Computed values

compound	symmetry	case	functional	remark	result
Pd2Te	I4/mmm, tetragonal	(001) slab, 8.2 Å film	r²SCAN	-	vacuum work function 4.31 eV
BaSrUNiO6	F-43m, cubic	-	HISS	-	volume 13.9 Å3/atom
VSnS3Te	P3m1, trigonal	neutral antisite sulfur on the tellurium sublattice (S_Te), 24-atom cell	rVV10	-	N(E) within ~0.4 eV of E_F 0.457 states/eV per atom; spin polarization around the Fermi energy 66.89 %; total spin moment m_s of the cell 4.571 μB; largest single-site spin moment (m_max) 1.240 μB
Ti2MoGa2	P4/mbm, tetragonal	germanium atom occupying a gallium lattice site (Ge_Ga), 1 in 12	r²SCAN+rVV10	-	N(E) within ~0.4 eV of E_F 0.586 states/eV per atom
Ti5Mo	P-1	(110) surface, 10.5 Å film	r²SCAN	-	vacuum work function 3.86 eV
Cd5S2Se3	C2, monoclinic	neutral antisite sulfur on the selenium sublattice (S_Se) (site 2 of 2), 40-atom cell	HSE	-	mean outward NN displacement Δr around the defect -0.086 angstrom; largest displacement magnitude among host-lattice atoms 0.087 angstrom
Y4As3Te	P63/mmc, hexagonal	neutral arsenic vacancy (V_As) (site 1 of 2), 48-atom cell	r²SCAN	-	mean outward NN displacement Δr around the defect 0.071 angstrom; largest displacement magnitude among host-lattice atoms 0.071 angstrom
LaPd3Ge	Imma	-	r²SCAN	-	incompressibility 100 GPa
Cs2LiBiCl6	Fm-3m, cubic	arsenic atom occupying a bismuth lattice site (As_Bi), 1 in 4	GGA-PBEsol	-	theoretical maximum gap around the Fermi energy 3.230 eV; theoretical energy gap between occupied and unoccupied states 3.230 eV
HgZn4S2Te3	R3m, rhombohedral	neutral sulfur vacancy (V_S) (site 1 of 2), 40-atom cell	rMS-RPBEl	-	total spin moment m_s of the cell 0.097 μB; largest single-site spin moment (m_max) 0.015 μB
K2HfPoO6	Fm-3m	Nb substituting for Hf, 1 in 4	HSE	doubtful: it includes the strain energy of another functional's geometry	substitution energy E_sub 1.81 eV
Ba3Sr2Ca	Cmmm	neutral O interstitial, 24-atom cell, from the pure elements	MACE-MPA-0 (machine-learned potential)	-	formation energy E_f -5.13 eV
Hf5Pd	P2/m, monoclinic	-	MVS	-	N(E) within ~0.4 eV of E_F 1.029 states/eV per atom
Cd5Hg3Se2Te6	Pmm2	Sb substituting for Te (site 2 of 4), 1 in 12	AM05	doubtful: it includes the strain energy of another functional's geometry	substitution energy E_sub 1.33 eV
LuVO3	Pnma, orthorhombic	(001) slab, 7.7 Å film	rMS-RPBEl	-	vacuum work function 3.20 eV
Rh2Ir5Pt	C222, orthorhombic	-	MACE-MPA-0 (machine-learned potential)	-	volume 14.4 Å3/atom
La3Rh2AgIn3	P-62m	-	HSE	-	N(E) within ~0.2 eV of E_F 0.549 states/eV per atom
CoSn4	I41/acd, tetragonal	-	HSE	-	theoretical E_gap 0.00 eV
NbCoP	Pnma, orthorhombic	-	r²SCAN+rVV10	-	N(E) within ~0.4 eV of E_F 0.682 states/eV per atom
InGaAs2	Cmmm, orthorhombic	-	r²SCAN	-	Debye temperature Θ_D from the average sound velocity 245.2 K
Co2Ag3Cu	P3m1, trigonal	-	HSE	-	theoretical E_gap 0.00 eV
BaCuAgO2	C2/c, monoclinic	-	SevenNet-0 (machine-learned potential)	-	G_H 22.33 GPa; Young's modulus (Voigt–Reuss–Hill average) 59.59 GPa; highest Γ-point phonon frequency of the simulation cell 562.0 cm-1; mixing energy relative to BaAg2O2 and BaCu2O2 in the I41/amd structure -1.723 meV atom⁻¹; Hill-averaged Poisson ratio 0.334; longitudinal acoustic velocity (polycrystalline average) 3.813 km/s
Ba2ZnGa4Ge3	P-4m2, tetragonal	neutral antisite germanium on the gallium sublattice (Ge_Ga) (site 3 of 3), 30-atom cell	r²SCAN	-	mean outward NN displacement Δr around the defect 0.036 angstrom; largest displacement magnitude among host-lattice atoms 0.072 angstrom
NiAgAl3	R3m	neutral Ni-on-Al antisite (next to 3 Ni), 35-atom cell	r²SCAN	-	N(E) within ~0.4 eV of E_F 0.505 states/eV per atom